r²SCAN+rVV10 run on RbLiSnSb₂ (space group #119), 121Sb Mössbauer spectrum finished: δ(Sb) relative to InSb = -0.72 mm/s, signed quadrupole coupling constant (QCC) of Sb = 18.91 mm/s, zz component of the Sb electric-field-gradient tensor in its principal axis system = -43.1 ×10²¹ V/m², ηQ(Sb) = 0.39
r2SCAN run on Ag₇SbSe₆ (space group #146), 121Sb Mössbauer spectrum finished: δ(Sb) relative to InSb = -1.85 mm/s, signed quadrupole coupling constant (QCC) of Sb = 0.39 mm/s, zz component of the Sb electric-field-gradient tensor in its principal axis system = -0.90 ×10²¹ V/m², ηQ(Sb) = 0.00
r2SCAN run on Ti₂Ni₂GeSb (space group #122), 121Sb Mössbauer spectrum finished: δ(Sb) relative to InSb = 2.86 mm/s, signed quadrupole coupling constant (QCC) of Sb = -0.94 mm/s, zz component of the Sb electric-field-gradient tensor in its principal axis system = 2.14 ×10²¹ V/m², ηQ(Sb) = 0.00
r²SCAN+rVV10 run on Na2PuSbSe4 (space group P2/m), 121Sb Mössbauer spectrum finished: δ(Sb) relative to InSb = -8.32 mm/s, signed quadrupole coupling constant (QCC) of Sb = 0.94 mm/s, zz component of the Sb electric-field-gradient tensor in its principal axis system = 2.15 ×10²¹ V/m², ηQ(Sb) = 0.98
r2SCAN run on PdPtAgSb (space group F-43m), 121Sb Mössbauer spectrum finished: δ(Sb) relative to InSb = -0.23 mm/s, signed quadrupole coupling constant (QCC) of Sb = 0.00 mm/s
r2SCAN run on YSbO₄ (space group #14), 121Sb Mössbauer spectrum finished: δ(Sb) relative to InSb = 8.21 mm/s, signed quadrupole coupling constant (QCC) of Sb = -2.67 mm/s, zz component of the Sb electric-field-gradient tensor in its principal axis system = 6.09 ×10²¹ V/m², ηQ(Sb) = 0.40
r2SCAN run on Sr2InSbO6 (space group C2/m), 121Sb Mössbauer spectrum finished: δ(Sb) relative to InSb = 8.42 mm/s, signed quadrupole coupling constant (QCC) of Sb = -0.32 mm/s, zz component of the Sb electric-field-gradient tensor in its principal axis system = 0.74 ×10²¹ V/m², ηQ(Sb) = 0.74
r2SCAN run on Pd₃InSb₂ (space group #63), 121Sb Mössbauer spectrum finished: δ(Sb) relative to InSb = 0.07 mm/s, signed quadrupole coupling constant (QCC) of Sb = -0.98 mm/s, zz component of the Sb electric-field-gradient tensor in its principal axis system = 2.24 ×10²¹ V/m², ηQ(Sb) = 0.73
r²SCAN+rVV10 run on BaAg2SbSe4 (space group I222), 121Sb Mössbauer spectrum finished: δ(Sb) relative to InSb = -4.65 mm/s, signed quadrupole coupling constant (QCC) of Sb = 0.33 mm/s, zz component of the Sb electric-field-gradient tensor in its principal axis system = -0.76 ×10²¹ V/m², ηQ(Sb) = 0.44
r²SCAN+rVV10 run on NaCuSbTe₃ (space group #11), 121Sb Mössbauer spectrum finished: δ(Sb) relative to InSb = -5.12 mm/s, signed quadrupole coupling constant (QCC) of Sb = -1.60 mm/s, zz component of the Sb electric-field-gradient tensor in its principal axis system = 3.64 ×10²¹ V/m², ηQ(Sb) = 0.25
r2SCAN run on CeCrSbO6 (space group P-31c), 121Sb Mössbauer spectrum finished: δ(Sb) relative to InSb = 7.74 mm/s, signed quadrupole coupling constant (QCC) of Sb = -1.53 mm/s, zz component of the Sb electric-field-gradient tensor in its principal axis system = 3.49 ×10²¹ V/m², ηQ(Sb) = 0.01
r²SCAN+rVV10 run on LaPdSb (space group P63mc), 121Sb Mössbauer spectrum finished: δ(Sb) relative to InSb = 1.92 mm/s, signed quadrupole coupling constant (QCC) of Sb = 3.34 mm/s, zz component of the Sb electric-field-gradient tensor in its principal axis system = -7.62 ×10²¹ V/m², ηQ(Sb) = 0.00
r2SCAN run on Li4InSbO6 (space group C2), 121Sb Mössbauer spectrum finished: δ(Sb) relative to InSb = 7.76 mm/s, signed quadrupole coupling constant (QCC) of Sb = 0.63 mm/s, zz component of the Sb electric-field-gradient tensor in its principal axis system = -1.44 ×10²¹ V/m², ηQ(Sb) = 0.84
r2SCAN run on Bi₂FeSbO₈ (space group #65), 121Sb Mössbauer spectrum finished: δ(Sb) relative to InSb = 7.26 mm/s, signed quadrupole coupling constant (QCC) of Sb = -2.39 mm/s, zz component of the Sb electric-field-gradient tensor in its principal axis system = 5.46 ×10²¹ V/m², ηQ(Sb) = 0.74
r2SCAN run on Ba₃CrSb₂O₉ (space group #164), 121Sb Mössbauer spectrum finished: δ(Sb) relative to InSb = 3.56 mm/s, signed quadrupole coupling constant (QCC) of Sb = 0.61 mm/s, zz component of the Sb electric-field-gradient tensor in its principal axis system = -1.38 ×10²¹ V/m², ηQ(Sb) = 0.00
r²SCAN+rVV10 run on C18H20B2F6MnN12Sb (space group P-1), 121Sb Mössbauer spectrum finished: δ(Sb) relative to InSb = 9.91 mm/s, signed quadrupole coupling constant (QCC) of Sb = -0.19 mm/s, zz component of the Sb electric-field-gradient tensor in its principal axis system = 0.44 ×10²¹ V/m², ηQ(Sb) = 0.93
r2SCAN run on CaPd₃Sb (space group #74), 121Sb Mössbauer spectrum finished: δ(Sb) relative to InSb = 1.74 mm/s, signed quadrupole coupling constant (QCC) of Sb = -5.42 mm/s, zz component of the Sb electric-field-gradient tensor in its principal axis system = 12.4 ×10²¹ V/m², ηQ(Sb) = 0.17
r²SCAN+rVV10 run on LaZn₂Sb₂ (space group #164), 121Sb Mössbauer spectrum finished: δ(Sb) relative to InSb = 1.03 mm/s, signed quadrupole coupling constant (QCC) of Sb = 4.78 mm/s, zz component of the Sb electric-field-gradient tensor in its principal axis system = -10.9 ×10²¹ V/m², ηQ(Sb) = 0.00
r2SCAN run on YSbS (space group #129), 121Sb Mössbauer spectrum finished: δ(Sb) relative to InSb = -0.91 mm/s, signed quadrupole coupling constant (QCC) of Sb = 15.90 mm/s, zz component of the Sb electric-field-gradient tensor in its principal axis system = -36.3 ×10²¹ V/m², ηQ(Sb) = 0.00
r²SCAN+rVV10 run on CsSnSbI₆ (space group #149), 121Sb Mössbauer spectrum finished: δ(Sb) relative to InSb = -8.58 mm/s, signed quadrupole coupling constant (QCC) of Sb = 0.16 mm/s, zz component of the Sb electric-field-gradient tensor in its principal axis system = -0.38 ×10²¹ V/m², ηQ(Sb) = 0.00
r2SCAN run on PdGeSbO6 (space group C2/c), 121Sb Mössbauer spectrum finished: δ(Sb) relative to InSb = 7.74 mm/s, signed quadrupole coupling constant (QCC) of Sb = 4.21 mm/s, zz component of the Sb electric-field-gradient tensor in its principal axis system = -9.60 ×10²¹ V/m², ηQ(Sb) = 0.88
r²SCAN+rVV10 run on K2CaMgSb2 (space group P-4m2), 121Sb Mössbauer spectrum finished: δ(Sb) relative to InSb = 1.15 mm/s, signed quadrupole coupling constant (QCC) of Sb = 7.84 mm/s, zz component of the Sb electric-field-gradient tensor in its principal axis system = -17.9 ×10²¹ V/m², ηQ(Sb) = 0.64
r2SCAN run on RbLi₆SbO₆ (space group #166), 121Sb Mössbauer spectrum finished: δ(Sb) relative to InSb = 7.76 mm/s, signed quadrupole coupling constant (QCC) of Sb = -1.33 mm/s, zz component of the Sb electric-field-gradient tensor in its principal axis system = 3.04 ×10²¹ V/m², ηQ(Sb) = 0.00
r2SCAN run on Ag₄InSb (space group #216), 121Sb Mössbauer spectrum finished: δ(Sb) relative to InSb = -3.80 mm/s, signed quadrupole coupling constant (QCC) of Sb = 0.00 mm/s